Relaxed structures from a DFT study of the reaction O-WF5* + MeNH2 → O-WF4(NHMe)* + HF (co-reactant's ligand exchange; following O-H* + WF6 → O-WF5* + HF; the grafted W is bonded to one O of the surface) on α-cristobalite SiO2(101) with 4.9 single silanols per nm²

They can include metastable forms, forms that only their symmetry keeps from distorting, and reference structures, such as a clean host or a free molecule. Many lattices were held, and may come from another functional. Learned potentials proposed many of the starting structures, and made any amorphous part.

A slab (1 C, 5 F, 20 H, 1 N, 64 O, 32 Si and 1 W atoms), relaxed in r2SCAN+rVV10 with the first 40 atoms held:
124
Lattice="12.8567 0 0 -2.0524 12.6918 0 0 0 25" pbc="T T F"
H 7.08 2.814 6
H 3.353 5.987 6
H -0.375 9.16 6
H 8.755 12.333 6
H 1.73 0.184 6.474
H 10.859 3.357 6.474
H 7.132 6.53 6.474
H 3.405 9.703 6.474
O 5.86 1.102 7.332
O 2.133 4.275 7.332
O 11.262 7.448 7.332
O 7.535 10.621 7.332
Si 6.589 2.542 7.355
Si 2.862 5.715 7.355
Si -0.866 8.888 7.355
Si 8.264 12.061 7.355
Si 2.254 0.294 7.843
O 9.266 0.518 7.774
Si 11.383 3.467 7.843
O 5.539 3.691 7.774
Si 7.656 6.64 7.843
O 1.812 6.864 7.774
Si 3.929 9.813 7.843
O 10.942 10.037 7.774
O 0 2.816 7.898
O 9.129 5.989 7.898
O 5.402 9.162 7.898
O 1.675 12.335 7.898
Si 5.232 0.017 8.345
O 2.383 1.84 8.29
Si 1.505 3.19 8.345
O 11.512 5.013 8.29
Si 10.634 6.363 8.345
O 7.785 8.186 8.29
Si 6.907 9.536 8.345
O 4.058 11.358 8.29
O 7.806 2.577 8.414
O 4.078 5.75 8.414
O 0.351 8.923 8.414
O 9.48 12.096 8.414
Si 9.108 1.72 8.847
Si 10.777 11.238 8.848
O 10.408 2.677 8.867
Si 5.378 4.89 8.851
O 6.679 5.849 8.866
Si 1.653 8.067 8.858
O 2.955 9.023 8.866
O -0.773 12.19 8.868
O 5.247 0.667 9.82
O 1.548 3.839 9.822
O 10.642 7.012 9.823
O 6.918 10.16 9.833
O 8.945 1.129 10.346
O 5.192 4.284 10.337
O 10.538 10.658 10.333
O 1.48 7.513 10.367
O 0.124 2.172 11.244
Si 4.602 0.428 11.276
Si 0.895 3.596 11.273
O 9.19 5.404 11.294
Si 9.998 6.809 11.287
Si 6.306 9.95 11.306
O 1.808 11.685 11.278
O 5.476 8.566 11.364
O 3.58 1.621 11.634
O -0.128 4.797 11.607
O 9.005 8.029 11.637
O 5.306 11.193 11.62
Si 9.482 1.397 11.85
Si -1.753 10.856 11.835
Si 5.699 4.505 11.86
Si 1.967 7.698 11.905
O -0.287 10.192 11.94
O 10.93 0.752 12.124
O 7.166 3.868 12.093
O 3.438 7.079 12.139
O 9.592 2.965 12.181
O 5.825 6.075 12.194
O -1.587 12.423 12.197
O 2.08 9.258 12.332
O 5.814 0.503 12.355
Si 12.49 1.103 12.364
O 2.055 3.618 12.403
Si 8.697 4.302 12.373
O 11.187 6.799 12.382
Si 4.989 7.435 12.427
O 7.486 10.008 12.402
Si 1.213 10.624 12.354
Si 5.095 12.368 12.691
O 8.418 0.662 12.846
Si 3.372 2.756 12.778
O 4.663 3.734 12.838
Si -0.365 5.924 12.752
O 0.917 6.906 12.847
Si 8.805 9.148 12.805
O 10.093 10.124 12.856
O -0.144 1.74 13.845
O 1.293 11.389 13.774
O 8.831 4.854 13.892
O 5.346 7.884 13.94
H 0.759 1.692 14.192
O 3.037 2.083 14.215
O -0.727 5.216 14.171
H 9.704 5.15 14.185
O 4.872 11.681 14.163
O 8.621 8.493 14.266
H -0.334 4.357 14.359
H 4.907 8.596 14.425
H 6.667 2.193 14.47
H 7.751 8.125 14.465
H 3.622 1.391 14.554
H 1.444 10.949 14.617
F 5.202 0.402 15.314
H 8.413 0.718 15.28
C 7.056 2.249 15.486
H 7.831 3.017 15.524
F 4.53 9.832 15.788
N 7.618 0.94 15.878
W 4.319 11.719 15.929
H 6.241 2.505 16.159
F 2.593 10.997 16.193
F 6.025 11.4 16.652
H 7.979 0.984 16.829
F 4.036 12.434 17.629

A slab (5 F, 15 H, 64 O, 32 Si and 1 W atoms), relaxed in r2SCAN+rVV10 with the first 40 atoms held:
117
Lattice="12.8567 0 0 -2.0524 12.6918 0 0 0 25" pbc="T T F"
H 7.08 2.814 6
H 3.353 5.987 6
H -0.375 9.16 6
H 8.755 12.333 6
H 1.73 0.184 6.474
H 10.859 3.357 6.474
H 7.132 6.53 6.474
H 3.405 9.703 6.474
O 5.86 1.102 7.332
O 2.133 4.275 7.332
O 11.262 7.448 7.332
O 7.535 10.621 7.332
Si 6.589 2.542 7.355
Si 2.862 5.715 7.355
Si -0.866 8.888 7.355
Si 8.264 12.061 7.355
Si 2.254 0.294 7.843
O 9.266 0.518 7.774
Si 11.383 3.467 7.843
O 5.539 3.691 7.774
Si 7.656 6.64 7.843
O 1.812 6.864 7.774
Si 3.929 9.813 7.843
O 10.942 10.037 7.774
O 0 2.816 7.898
O 9.129 5.989 7.898
O 5.402 9.162 7.898
O 1.675 12.335 7.898
Si 5.232 0.017 8.345
O 2.383 1.84 8.29
Si 1.505 3.19 8.345
O 11.512 5.013 8.29
Si 10.634 6.363 8.345
O 7.785 8.186 8.29
Si 6.907 9.536 8.345
O 4.058 11.358 8.29
O 7.806 2.577 8.414
O 4.078 5.75 8.414
O 0.351 8.923 8.414
O 9.48 12.096 8.414
Si 9.109 1.721 8.847
Si 10.778 11.239 8.848
O 10.409 2.677 8.866
Si 5.377 4.891 8.853
O 6.679 5.848 8.867
Si 1.649 8.065 8.852
O 2.955 9.019 8.87
O -0.771 12.189 8.867
O 5.265 0.642 9.835
O 1.561 3.84 9.819
O 10.65 7.005 9.826
O 6.918 10.157 9.838
O 8.945 1.13 10.343
O 5.176 4.303 10.345
O 1.437 7.487 10.345
O 10.544 10.665 10.335
O 0.174 2.112 11.201
Si 4.633 0.368 11.291
Si 0.917 3.549 11.264
O 9.235 5.344 11.272
Si 10.025 6.757 11.294
O 5.555 8.475 11.325
Si 6.335 9.891 11.316
O 1.842 11.623 11.269
O -0.131 4.72 11.62
O 3.6 1.545 11.666
O 9.024 7.962 11.674
O 5.298 11.085 11.691
Si 9.495 1.364 11.849
Si -1.73 10.837 11.835
Si 5.704 4.467 11.868
Si 1.957 7.633 11.87
O -0.266 10.166 11.918
O 7.18 3.842 12.034
O 3.435 6.997 12.018
O 10.956 0.725 12.074
O 9.599 2.924 12.221
O -1.565 12.395 12.234
Si 12.507 1.079 12.342
O 5.809 6.024 12.29
O 2.088 9.184 12.316
Si 1.241 10.56 12.337
O 5.827 0.409 12.394
O 2.082 3.57 12.387
Si 8.704 4.266 12.364
O 11.22 6.746 12.383
Si 4.961 7.394 12.371
O 7.518 9.947 12.406
Si 5.13 12.304 12.719
O 8.449 0.587 12.817
Si 3.388 2.704 12.783
O 4.684 3.669 12.837
Si -0.348 5.852 12.762
O 0.945 6.827 12.838
Si 8.845 9.105 12.817
O 10.128 10.083 12.848
O -0.147 1.773 13.802
O 5.138 8.091 13.833
O 1.338 11.281 13.787
O 8.782 4.87 13.862
H 0.741 1.707 14.182
O 3.025 2.058 14.229
O -0.68 5.148 14.187
H 9.65 5.084 14.227
O 4.939 11.681 14.243
H -0.413 4.228 14.3
O 8.695 8.491 14.302
H 7.85 8.093 14.529
H 1.581 10.742 14.547
H 3.587 1.359 14.585
H 4.708 7.698 14.596
F 3.185 10.203 15.637
F 5.18 0.114 15.741
W 4.46 11.526 15.999
F 5.67 10.178 16.334
F 7.728 0.118 16.504
F 3.904 11.471 17.767

A slab (5 F, 15 H, 64 O, 32 Si and 1 W atoms), relaxed in r2SCAN+rVV10 with the first 40 atoms held:
117
Lattice="12.8567 0 0 -2.0524 12.6918 0 0 0 25" pbc="T T F"
H 7.08 2.814 6
H 3.353 5.987 6
H -0.375 9.16 6
H 8.755 12.333 6
H 1.73 0.184 6.474
H 10.859 3.357 6.474
H 7.132 6.53 6.474
H 3.405 9.703 6.474
O 5.86 1.102 7.332
O 2.133 4.275 7.332
O 11.262 7.448 7.332
O 7.535 10.621 7.332
Si 6.589 2.542 7.355
Si 2.862 5.715 7.355
Si -0.866 8.888 7.355
Si 8.264 12.061 7.355
Si 2.254 0.294 7.843
O 9.266 0.518 7.774
Si 11.383 3.467 7.843
O 5.539 3.691 7.774
Si 7.656 6.64 7.843
O 1.812 6.864 7.774
Si 3.929 9.813 7.843
O 10.942 10.037 7.774
O 0 2.816 7.898
O 9.129 5.989 7.898
O 5.402 9.162 7.898
O 1.675 12.335 7.898
Si 5.232 0.017 8.345
O 2.383 1.84 8.29
Si 1.505 3.19 8.345
O 11.512 5.013 8.29
Si 10.634 6.363 8.345
O 7.785 8.186 8.29
Si 6.907 9.536 8.345
O 4.058 11.358 8.29
O 7.806 2.577 8.414
O 4.078 5.75 8.414
O 0.351 8.923 8.414
O 9.48 12.096 8.414
Si 9.11 1.722 8.846
Si 10.778 11.238 8.847
O 10.41 2.678 8.866
Si 5.377 4.891 8.854
O 6.679 5.848 8.866
Si 1.648 8.065 8.851
O 2.954 9.019 8.869
O -0.771 12.189 8.867
O 5.266 0.634 9.839
O 1.557 3.843 9.818
O 10.646 7.012 9.823
O 6.913 10.153 9.84
O 8.953 1.127 10.34
O 5.182 4.298 10.343
O 1.427 7.494 10.345
O 10.552 10.66 10.335
O 0.176 2.117 11.208
Si 4.635 0.378 11.297
Si 0.913 3.558 11.265
O 9.221 5.36 11.266
Si 10.015 6.77 11.289
O 5.513 8.494 11.33
Si 6.319 9.894 11.316
O 1.843 11.632 11.299
O -0.138 4.727 11.619
O 3.606 1.562 11.659
O 9.016 7.978 11.667
O 5.299 11.107 11.688
Si 9.503 1.378 11.844
Si -1.737 10.836 11.839
Si 5.711 4.481 11.866
Si 1.951 7.632 11.869
O -0.273 10.16 11.945
O 7.182 3.845 12.043
O 3.427 6.999 12.008
O 10.959 0.734 12.085
O 9.611 2.941 12.197
O -1.563 12.395 12.229
Si 12.513 1.081 12.348
O 5.83 6.044 12.25
O 2.085 9.183 12.329
Si 1.236 10.56 12.349
O 5.826 0.424 12.405
O 2.08 3.585 12.386
Si 8.707 4.277 12.36
O 11.21 6.758 12.378
Si 4.951 7.388 12.381
O 7.496 9.947 12.413
Si 5.138 12.328 12.717
O 8.45 0.616 12.816
Si 3.39 2.723 12.776
O 4.682 3.691 12.835
Si -0.361 5.86 12.758
O 0.935 6.832 12.837
Si 8.828 9.109 12.821
O 10.109 10.094 12.849
O -0.132 1.764 13.811
O 1.353 11.291 13.798
O 8.802 4.871 13.86
O 5.139 7.929 13.898
H 0.766 1.722 14.171
O 3.023 2.057 14.214
H 9.674 5.086 14.215
O -0.71 5.161 14.181
O 4.971 11.702 14.242
H -0.403 4.258 14.325
H 4.441 8.438 14.324
O 8.682 8.491 14.302
H 3.551 1.314 14.528
H 7.838 8.098 14.546
H 1.286 10.748 14.588
F 3.484 9.846 15.399
F 3.069 12.397 15.905
W 4.556 11.283 15.971
F 5.951 10.09 16.126
F 5.599 12.637 16.643
F 4.033 10.873 17.7

A slab (1 C, 4 F, 19 H, 1 N, 64 O, 32 Si and 1 W atoms), relaxed in r2SCAN+rVV10 with the first 40 atoms held:
122
Lattice="12.8567 0 0 -2.0524 12.6918 0 0 0 25" pbc="T T F"
H 7.08 2.814 6
H 3.353 5.987 6
H -0.375 9.16 6
H 8.755 12.333 6
H 1.73 0.184 6.474
H 10.859 3.357 6.474
H 7.132 6.53 6.474
H 3.405 9.703 6.474
O 5.86 1.102 7.332
O 2.133 4.275 7.332
O 11.262 7.448 7.332
O 7.535 10.621 7.332
Si 6.589 2.542 7.355
Si 2.862 5.715 7.355
Si -0.866 8.888 7.355
Si 8.264 12.061 7.355
Si 2.254 0.294 7.843
O 9.266 0.518 7.774
Si 11.383 3.467 7.843
O 5.539 3.691 7.774
Si 7.656 6.64 7.843
O 1.812 6.864 7.774
Si 3.929 9.813 7.843
O 10.942 10.037 7.774
O 0 2.816 7.898
O 9.129 5.989 7.898
O 5.402 9.162 7.898
O 1.675 12.335 7.898
Si 5.232 0.017 8.345
O 2.383 1.84 8.29
Si 1.505 3.19 8.345
O 11.512 5.013 8.29
Si 10.634 6.363 8.345
O 7.785 8.186 8.29
Si 6.907 9.536 8.345
O 4.058 11.358 8.29
O 7.806 2.577 8.414
O 4.078 5.75 8.414
O 0.351 8.923 8.414
O 9.48 12.096 8.414
Si 9.111 1.724 8.847
Si 10.779 11.238 8.849
O 10.41 2.679 8.865
Si 5.377 4.892 8.856
O 6.679 5.849 8.866
Si 1.645 8.065 8.851
O 2.955 9.014 8.869
O -0.772 12.191 8.867
O 5.263 0.626 9.842
O 1.554 3.84 9.818
O 10.664 7.02 9.817
O 6.917 10.135 9.85
O 8.952 1.154 10.35
O 1.391 7.493 10.339
O 10.554 10.664 10.339
O 5.193 4.307 10.352
O 0.173 2.106 11.206
O 9.218 5.333 11.197
Si 4.624 0.353 11.298
Si 0.91 3.547 11.263
Si 10.012 6.743 11.261
O 5.494 8.489 11.343
Si 6.308 9.884 11.323
O 1.823 11.613 11.281
O -0.148 4.712 11.616
O 8.991 7.936 11.637
O 3.598 1.543 11.658
O 5.309 11.11 11.688
Si 9.486 1.39 11.861
Si 5.692 4.492 11.885
Si 1.924 7.625 11.859
Si -1.747 10.834 11.851
O 3.396 6.975 11.956
O -0.284 10.171 11.972
O 10.944 0.752 12.102
O 7.175 3.885 12.089
O 9.591 2.951 12.246
Si 8.709 4.303 12.346
O 5.794 6.051 12.29
O 2.076 9.171 12.321
O -1.594 12.39 12.259
O 5.81 0.396 12.411
Si 12.501 1.088 12.359
O 2.076 3.576 12.383
O 11.181 6.731 12.375
Si 4.898 7.39 12.387
O 7.484 9.917 12.434
Si 1.235 10.555 12.37
Si 5.128 12.315 12.738
O 8.43 0.623 12.818
Si 3.38 2.701 12.775
O 4.67 3.673 12.837
Si -0.376 5.846 12.752
O 0.91 6.824 12.833
Si 8.822 9.064 12.788
O 10.079 10.075 12.835
O -0.135 1.787 13.813
O 8.888 5.012 13.802
O 1.34 11.268 13.819
O 5.001 7.936 13.903
H 0.764 1.733 14.172
O 3.001 2.038 14.21
H 9.787 5.009 14.165
O -0.746 5.138 14.169
O 4.99 11.682 14.248
H -0.397 4.253 14.328
H 8.488 7.441 14.282
O 8.633 8.394 14.252
H 4.301 8.494 14.278
H 3.488 1.262 14.514
H 1.797 10.81 14.536
H 6.611 9.818 14.972
F 3.402 9.775 15.193
N 6.114 9.875 15.863
W 4.624 11.082 15.945
F 3.001 12.058 16.125
H 6.333 7.848 16.321
C 6.587 8.826 16.747
H 7.675 8.885 16.831
F 5.459 12.527 16.756
F 4.309 10.319 17.606
H 6.128 8.928 17.728

A slab (1 C, 4 F, 19 H, 1 N, 64 O, 32 Si and 1 W atoms), relaxed in r2SCAN+rVV10 with the first 40 atoms held:
122
Lattice="12.8567 0 0 -2.0524 12.6918 0 0 0 25" pbc="T T F"
H 7.08 2.814 6
H 3.353 5.987 6
H -0.375 9.16 6
H 8.755 12.333 6
H 1.73 0.184 6.474
H 10.859 3.357 6.474
H 7.132 6.53 6.474
H 3.405 9.703 6.474
O 5.86 1.102 7.332
O 2.133 4.275 7.332
O 11.262 7.448 7.332
O 7.535 10.621 7.332
Si 6.589 2.542 7.355
Si 2.862 5.715 7.355
Si -0.866 8.888 7.355
Si 8.264 12.061 7.355
Si 2.254 0.294 7.843
O 9.266 0.518 7.774
Si 11.383 3.467 7.843
O 5.539 3.691 7.774
Si 7.656 6.64 7.843
O 1.812 6.864 7.774
Si 3.929 9.813 7.843
O 10.942 10.037 7.774
O 0 2.816 7.898
O 9.129 5.989 7.898
O 5.402 9.162 7.898
O 1.675 12.335 7.898
Si 5.232 0.017 8.345
O 2.383 1.84 8.29
Si 1.505 3.19 8.345
O 11.512 5.013 8.29
Si 10.634 6.363 8.345
O 7.785 8.186 8.29
Si 6.907 9.536 8.345
O 4.058 11.358 8.29
O 7.806 2.577 8.414
O 4.078 5.75 8.414
O 0.351 8.923 8.414
O 9.48 12.096 8.414
Si 9.111 1.722 8.847
Si 10.772 11.235 8.849
O 10.41 2.678 8.866
Si 5.379 4.892 8.853
O 6.68 5.85 8.865
Si 1.649 8.065 8.856
O 2.954 9.02 8.867
O -0.772 12.183 8.87
O 5.237 0.611 9.849
O 1.557 3.833 9.823
O 10.685 7.017 9.815
O 6.912 10.181 9.829
O 8.948 1.151 10.35
O 5.206 4.307 10.35
O 10.489 10.653 10.326
O 1.455 7.494 10.356
O 0.221 2.079 11.224
O 9.249 5.313 11.183
Si 4.638 0.382 11.33
Si 0.93 3.534 11.275
Si 10.028 6.731 11.253
O 5.515 8.506 11.276
Si 6.31 9.916 11.298
O 1.842 11.644 11.412
O -0.14 4.692 11.629
O 8.994 7.913 11.611
O 3.628 1.585 11.69
O 5.299 11.113 11.712
O -0.309 10.108 11.834
Si 11.082 10.782 11.825
Si 9.507 1.374 11.855
Si 5.723 4.508 11.873
Si 1.947 7.654 11.891
O 10.968 0.738 12.064
O 7.201 3.894 12.086
O 3.433 7.046 12.078
O 9.613 2.934 12.245
O 5.836 6.076 12.249
O -1.599 12.332 12.249
Si 8.742 4.291 12.34
O 5.857 0.449 12.402
Si 12.525 1.046 12.353
O 2.092 3.59 12.398
O 11.193 6.724 12.375
Si 4.969 7.43 12.363
O 2.05 9.2 12.353
O 7.498 9.931 12.389
Si 1.143 10.548 12.391
O 8.473 0.602 12.828
Si 3.412 2.747 12.806
O 4.697 3.729 12.846
Si -0.361 5.841 12.751
O 0.927 6.819 12.832
Si 8.792 9.035 12.763
O 10.089 9.999 12.836
Si 5.145 12.328 12.758
O -0.125 1.725 13.818
O 8.946 5.003 13.792
O 5.097 8.076 13.857
O 0.933 11.091 13.888
H 0.756 1.635 14.21
H 9.836 4.934 14.168
O -0.729 5.152 14.18
H 5.993 8.18 14.211
O 8.423 8.318 14.174
O 3.068 2.119 14.259
H 8.737 7.415 14.308
H 1.572 11.663 14.342
O 4.969 11.725 14.278
H -0.343 4.289 14.368
H 3.714 1.547 14.698
H 3.844 9.467 14.673
F 2.679 12.645 15.174
H 1.599 8.915 15.434
N 3.434 9.912 15.502
W 4.168 11.63 15.938
C 2.458 9.028 16.105
H 2.903 8.04 16.262
F 6.726 0.636 16.575
F 5.697 11 16.771
H 2.121 9.435 17.056
F 3.097 11.474 17.447

A slab (1 C, 4 F, 19 H, 1 N, 64 O, 32 Si and 1 W atoms), relaxed in r2SCAN+rVV10 with the first 40 atoms held:
122
Lattice="12.8567 0 0 -2.0524 12.6918 0 0 0 25" pbc="T T F"
H 7.08 2.814 6
H 3.353 5.987 6
H -0.375 9.16 6
H 8.755 12.333 6
H 1.73 0.184 6.474
H 10.859 3.357 6.474
H 7.132 6.53 6.474
H 3.405 9.703 6.474
O 5.86 1.102 7.332
O 2.133 4.275 7.332
O 11.262 7.448 7.332
O 7.535 10.621 7.332
Si 6.589 2.542 7.355
Si 2.862 5.715 7.355
Si -0.866 8.888 7.355
Si 8.264 12.061 7.355
Si 2.254 0.294 7.843
O 9.266 0.518 7.774
Si 11.383 3.467 7.843
O 5.539 3.691 7.774
Si 7.656 6.64 7.843
O 1.812 6.864 7.774
Si 3.929 9.813 7.843
O 10.942 10.037 7.774
O 0 2.816 7.898
O 9.129 5.989 7.898
O 5.402 9.162 7.898
O 1.675 12.335 7.898
Si 5.232 0.017 8.345
O 2.383 1.84 8.29
Si 1.505 3.19 8.345
O 11.512 5.013 8.29
Si 10.634 6.363 8.345
O 7.785 8.186 8.29
Si 6.907 9.536 8.345
O 4.058 11.358 8.29
O 7.806 2.577 8.414
O 4.078 5.75 8.414
O 0.351 8.923 8.414
O 9.48 12.096 8.414
Si 9.111 1.723 8.844
Si 10.776 11.236 8.849
O 10.409 2.68 8.866
Si 5.379 4.893 8.855
O 6.68 5.85 8.864
Si 1.648 8.066 8.855
O 2.955 9.017 8.867
O -0.775 12.189 8.867
O 5.249 0.634 9.84
O 1.537 3.818 9.831
O 10.667 7.021 9.816
O 6.925 10.159 9.835
O 8.952 1.145 10.345
O 10.525 10.651 10.331
O 5.205 4.313 10.353
O 1.428 7.5 10.351
O 9.205 5.354 11.206
Si 4.578 0.38 11.287
O 0.112 2.138 11.259
Si 0.886 3.561 11.282
Si 9.997 6.766 11.254
O 5.499 8.513 11.31
Si 6.291 9.918 11.296
O 1.744 11.658 11.258
O 3.585 1.599 11.641
O -0.144 4.759 11.618
O 8.977 7.966 11.604
O 5.284 11.145 11.627
Si 11.072 10.824 11.844
Si 9.455 1.392 11.862
Si 5.69 4.524 11.887
Si 1.936 7.679 11.88
O 3.406 7.041 12.04
O -0.324 10.161 11.962
O 7.169 3.914 12.126
O 10.9 0.743 12.155
O 9.575 2.955 12.231
O -1.632 12.386 12.229
O 5.798 6.086 12.272
O 2.056 9.234 12.303
O 5.755 0.389 12.411
Si 12.465 1.078 12.384
O 2.043 3.579 12.414
Si 8.711 4.317 12.355
O 11.159 6.763 12.379
Si 4.926 7.443 12.399
O 7.461 9.964 12.412
Si 1.183 10.595 12.359
Si -0.381 5.899 12.746
Si 5.081 12.315 12.706
O 8.367 0.648 12.807
Si 3.375 2.735 12.784
O 4.653 3.725 12.835
O 0.898 6.881 12.837
Si 8.77 9.076 12.768
O 10.045 10.07 12.842
O 8.947 5.001 13.817
O 1.252 11.327 13.792
O -0.157 1.711 13.867
O 4.968 8.066 13.887
H 9.863 4.986 14.134
H 0.751 1.659 14.202
O 3.047 2.07 14.226
O -0.764 5.202 14.169
O 8.46 8.361 14.191
O 4.967 11.616 14.198
H 8.714 7.436 14.294
H 5.806 8.244 14.326
H -0.293 4.398 14.414
H 3.671 1.436 14.605
H 1.694 10.924 14.555
H 7.368 12.131 14.763
F 5.41 0.414 15.586
H 9.784 0.955 15.609
C 7.416 12.606 15.74
F 2.859 10.616 15.83
W 4.481 11.63 15.971
F 5.215 9.943 16.271
H 8.17 12.092 16.344
N 6.123 12.543 16.404
H 8.229 0.212 17.352
F 4.095 11.967 17.759

A slab (1 C, 4 F, 19 H, 1 N, 64 O, 32 Si and 1 W atoms), relaxed in r2SCAN+rVV10 with the first 40 atoms held:
122
Lattice="12.8567 0 0 -2.0524 12.6918 0 0 0 25" pbc="T T F"
H 7.08 2.814 6
H 3.353 5.987 6
H -0.375 9.16 6
H 8.755 12.333 6
H 1.73 0.184 6.474
H 10.859 3.357 6.474
H 7.132 6.53 6.474
H 3.405 9.703 6.474
O 5.86 1.102 7.332
O 2.133 4.275 7.332
O 11.262 7.448 7.332
O 7.535 10.621 7.332
Si 6.589 2.542 7.355
Si 2.862 5.715 7.355
Si -0.866 8.888 7.355
Si 8.264 12.061 7.355
Si 2.254 0.294 7.843
O 9.266 0.518 7.774
Si 11.383 3.467 7.843
O 5.539 3.691 7.774
Si 7.656 6.64 7.843
O 1.812 6.864 7.774
Si 3.929 9.813 7.843
O 10.942 10.037 7.774
O 0 2.816 7.898
O 9.129 5.989 7.898
O 5.402 9.162 7.898
O 1.675 12.335 7.898
Si 5.232 0.017 8.345
O 2.383 1.84 8.29
Si 1.505 3.19 8.345
O 11.512 5.013 8.29
Si 10.634 6.363 8.345
O 7.785 8.186 8.29
Si 6.907 9.536 8.345
O 4.058 11.358 8.29
O 7.806 2.577 8.414
O 4.078 5.75 8.414
O 0.351 8.923 8.414
O 9.48 12.096 8.414
Si 9.11 1.723 8.846
Si 1.645 8.065 8.85
Si 10.779 11.237 8.849
O 10.41 2.678 8.866
Si 5.378 4.892 8.856
O 6.68 5.849 8.866
O 2.956 9.014 8.869
O -0.772 12.19 8.868
O 5.264 0.625 9.843
O 1.552 3.837 9.821
O 10.665 7.023 9.816
O 6.919 10.135 9.85
O 8.95 1.151 10.348
O 1.391 7.492 10.337
O 10.552 10.657 10.336
O 5.194 4.31 10.353
O 0.183 2.101 11.215
O 9.233 5.325 11.194
Si 4.63 0.349 11.301
Si 0.918 3.542 11.27
Si 10.018 6.739 11.26
O 5.506 8.483 11.342
Si 6.315 9.88 11.324
O 1.831 11.608 11.284
O -0.14 4.706 11.631
O 8.99 7.924 11.643
O 3.603 1.537 11.666
O 5.312 11.102 11.693
Si -1.741 10.822 11.844
Si 9.493 1.382 11.857
Si 5.7 4.489 11.884
O 3.404 6.97 11.943
Si 1.932 7.623 11.854
O -0.276 10.159 11.955
O 10.95 0.74 12.087
O 7.185 3.883 12.079
O 9.6 2.942 12.245
Si 8.72 4.295 12.342
O 5.8 6.047 12.299
O 2.088 9.168 12.317
O -1.586 12.378 12.251
O 5.818 0.392 12.412
Si 12.506 1.073 12.357
O 2.087 3.572 12.387
O 11.19 6.732 12.371
Si 4.902 7.386 12.384
O 7.493 9.917 12.433
Si 1.238 10.547 12.367
Si 5.137 12.311 12.739
O 8.441 0.616 12.817
Si 3.391 2.698 12.781
O 4.684 3.667 12.837
Si -0.369 5.851 12.756
O 0.922 6.824 12.833
Si 8.826 9.057 12.79
O 10.09 10.061 12.833
O -0.14 1.756 13.82
O 8.898 5.004 13.799
O 1.321 11.247 13.823
O 4.99 7.937 13.9
H 0.753 1.692 14.189
O 3.017 2.045 14.222
H 9.793 4.986 14.168
O -0.747 5.164 14.182
H 8.521 7.436 14.291
O 8.627 8.394 14.256
H 4.289 8.503 14.261
O 5.003 11.684 14.253
H -0.346 4.313 14.391
H 3.523 1.29 14.544
H 1.818 10.806 14.525
H 6.605 9.804 14.99
F 3.389 9.795 15.185
N 6.095 9.861 15.874
W 4.622 11.089 15.947
F 3.011 12.087 16.111
H 6.314 7.828 16.291
C 6.54 8.796 16.753
F 5.47 12.523 16.764
H 7.622 8.862 16.889
F 4.281 10.328 17.604
H 6.036 8.87 17.714

A slab (1 C, 4 F, 19 H, 1 N, 64 O, 32 Si and 1 W atoms), relaxed in r2SCAN+rVV10 with the first 40 atoms held:
122
Lattice="12.8567 0 0 -2.0524 12.6918 0 0 0 25" pbc="T T F"
H 7.08 2.814 6
H 3.353 5.987 6
H -0.375 9.16 6
H 8.755 12.333 6
H 1.73 0.184 6.474
H 10.859 3.357 6.474
H 7.132 6.53 6.474
H 3.405 9.703 6.474
O 5.86 1.102 7.332
O 2.133 4.275 7.332
O 11.262 7.448 7.332
O 7.535 10.621 7.332
Si 6.589 2.542 7.355
Si 2.862 5.715 7.355
Si -0.866 8.888 7.355
Si 8.264 12.061 7.355
Si 2.254 0.294 7.843
O 9.266 0.518 7.774
Si 11.383 3.467 7.843
O 5.539 3.691 7.774
Si 7.656 6.64 7.843
O 1.812 6.864 7.774
Si 3.929 9.813 7.843
O 10.942 10.037 7.774
O 0 2.816 7.898
O 9.129 5.989 7.898
O 5.402 9.162 7.898
O 1.675 12.335 7.898
Si 5.232 0.017 8.345
O 2.383 1.84 8.29
Si 1.505 3.19 8.345
O 11.512 5.013 8.29
Si 10.634 6.363 8.345
O 7.785 8.186 8.29
Si 6.907 9.536 8.345
O 4.058 11.358 8.29
O 7.806 2.577 8.414
O 4.078 5.75 8.414
O 0.351 8.923 8.414
O 9.48 12.096 8.414
Si 9.11 1.722 8.847
Si 10.772 11.235 8.849
O 10.41 2.678 8.866
Si 5.379 4.892 8.853
O 6.68 5.85 8.865
Si 1.649 8.065 8.856
O 2.954 9.021 8.867
O -0.772 12.183 8.869
O 5.238 0.609 9.85
O 1.555 3.832 9.824
O 10.687 7.017 9.815
O 6.91 10.181 9.829
O 8.945 1.151 10.349
O 5.205 4.307 10.349
O 10.491 10.652 10.325
O 1.456 7.494 10.355
O 0.219 2.079 11.228
O 9.254 5.31 11.183
Si 4.637 0.378 11.329
Si 0.93 3.533 11.277
Si 10.03 6.729 11.252
O 5.517 8.501 11.273
Si 6.309 9.913 11.299
O 1.838 11.641 11.41
O -0.139 4.693 11.633
O 8.993 7.91 11.606
O 3.627 1.582 11.688
O 5.297 11.107 11.717
O -0.31 10.105 11.838
Si 11.081 10.78 11.826
Si 9.506 1.371 11.854
Si 5.724 4.506 11.873
Si 1.949 7.653 11.89
O 10.967 0.733 12.059
O 7.202 3.892 12.081
O 3.434 7.044 12.075
O 9.613 2.931 12.247
O -1.6 12.33 12.25
Si 8.743 4.288 12.338
O 5.837 6.073 12.251
O 5.854 0.443 12.403
Si 12.522 1.043 12.354
O 2.093 3.589 12.399
O 11.194 6.725 12.375
Si 4.97 7.428 12.362
O 2.052 9.199 12.351
O 7.497 9.926 12.39
Si 1.143 10.546 12.391
O 8.472 0.598 12.827
Si 3.413 2.744 12.805
O 4.699 3.724 12.844
Si -0.36 5.844 12.753
O 0.928 6.82 12.832
Si 8.791 9.029 12.762
O 10.087 9.995 12.835
Si 5.144 12.324 12.761
O -0.132 1.72 13.82
O 8.943 5.003 13.79
O 5.1 8.075 13.855
O 0.938 11.088 13.889
H 0.745 1.625 14.218
H 9.831 4.932 14.17
O -0.731 5.159 14.184
H 5.995 8.172 14.211
O 8.427 8.307 14.171
O 3.071 2.114 14.258
H 8.735 7.401 14.296
H 1.577 11.661 14.341
O 4.973 11.729 14.283
H -0.332 4.305 14.384
H 3.719 1.544 14.696
H 3.859 9.464 14.69
F 2.684 12.645 15.173
H 1.639 8.863 15.424
N 3.443 9.913 15.513
W 4.171 11.634 15.945
C 2.469 9.029 16.119
H 2.932 8.061 16.337
F 6.721 0.64 16.588
F 5.703 11.01 16.779
H 2.087 9.467 17.039
F 3.093 11.48 17.449
